Calculated properties

Ti<sub>2</sub>CN in No. 141, titanium-site germanium, alloy with an ordered atomic arrangement / RPBE on r²SCAN geometries (remark: not checked against measurements) / solution energy (against bulk Ge and bulk Ti) 5.48 eV
MoP in P-6m2, Zn on P's site / PBEsol on r²SCAN geometries (remark: not checked against measurements) / solution energy (against bulk Zn and bulk P) 2.24 eV
Ni<sub>3</sub>Si in No. 221, bromine trapped by the silicon vacancy, Br coordinated by 12 Ni, vacancy formation energy included, Br from HBr releasing H<sub>2</sub>, removed Si referenced to elemental Si / PBEsol on rescaled r²SCAN geometries (remark: not checked against measurements) / solution energy (without zero-point energy) 5.10 eV / solution energy (with zero-point energy from r2SCAN) 5.10 eV
Ta<sub>5</sub>N<sub>6</sub> in No. 193, interstitial osmium atom / optB86b-vdW on r²SCAN geometries (remark: not checked against measurements) / solution energy (against bulk Os) 5.32 eV
excess Fe atom in non-crystalline Al<sub>2</sub>O<sub>3</sub>, charge state -1, E<sub>F</sub> at midgap, averaged over the lowest-energy site of each cell / DD-PBE0 on r²SCAN geometries (remark: not checked against measurements; a learned potential made the glass) / solution energy (against a free Fe atom) 1.90 eV
NiSi in No. 62, nickel-site beryllium / optB86b-vdW on r²SCAN geometries (remark: not checked against measurements) / solution energy (against bulk Be and bulk Ni) 1.90 eV
AuAl<sub>2</sub> in No. 225, aluminum-site rhodium, chemical potentials bounded by the elemental phases or spontaneous vacancy formation, competing compounds not considered / r2SCAN meta-GGA (remark: not checked against measurements) / solution energy (Au-rich, Rh from bulk Rh) 0.42 eV / solution energy (Al-rich, Rh from bulk Rh) 1.15 eV
WC in No. 187, bromine trapped by the tungsten vacancy, Br coordinated by 6 C and 2 W, vacancy formation energy included, Br referenced to Br<sub>2</sub> gas and removed W to elemental W / PBEsol on rescaled r²SCAN geometries (remark: not checked against measurements) / solution energy (without zero-point energy) 8.83 eV / solution energy (with zero-point energy from r2SCAN) 8.85 eV
Ta4N3 in I4/mmm, Ge on Ta's site, vacancy-ordered rock-salt structure, the lowest of the inequivalent sites / RPBE on r²SCAN geometries (remark: not checked against measurements) / solution energy (against bulk Ge and bulk Ta) 2.10 eV
Mo<sub>3</sub>Si in No. 223, interstitial nitrogen atom, most stable position, N coordination: 1 Si + 2 Mo, N precursor: NH<sub>3</sub>, by-product: H<sub>2</sub> / RPBE on rescaled r²SCAN geometries (remark: not checked against measurements) / solution energy (without zero-point energy) 3.42 eV / solution energy (with zero-point energy from r2SCAN) 3.03 eV
W<sub>2</sub>C in No. 162, tungsten-site lanthanum / optB86b-vdW on r²SCAN geometries (remark: not checked against measurements) / solution energy (against bulk La and bulk W) 2.98 eV
CoSi<sub>2</sub> in No. 225, cobalt-site palladium, chemical potentials bounded by the elemental phases or spontaneous vacancy formation, competing compounds not considered / RPBE on r²SCAN geometries (remark: not checked against measurements) / solution energy (Co-rich, Pd from bulk Pd) 0.61 eV / solution energy (Si-rich, Pd from bulk Pd) -0.63 eV
IrO<sub>2</sub> in No. 136, iridium-site yttrium / RPBE on r²SCAN geometries (remark: not checked against measurements) / solution energy (against bulk Y and bulk Ir) -5.88 eV
TaN in No. 189, interstitial palladium atom / r2SCAN meta-GGA (remark: not checked against measurements; may not be converged with the cell's size; it pushes an atom of N off its site) / solution energy (against bulk Pd) 7.85 eV
ZrB<sub>2</sub> in No. 191, boron-site gallium / optB86b-vdW on r²SCAN geometries (remark: not checked against measurements; may not be converged with the cell's size) / solution energy (against bulk Ga and bulk B) 2.90 eV
excess W atom in non-crystalline Ga<sub>2</sub>O<sub>3</sub>, charge state +5, E<sub>F</sub> at midgap, averaged over the lowest-energy site of each cell / HSE06 on r²SCAN geometries (remark: not checked against measurements; a learned potential made the glass; charge or spin leaves the guest in some cells) / solution energy (against a free W atom) -11.16 eV